Simulation summary

hybrid DFT (HSE06) run on Pb4CdS5 in Immm, on the lattice of Pb4CdSe5 finished: mean nearest-neighbor separation = 2.906 Å, mean distance between the sulfur site and the 6 closest atoms = 3.044 Å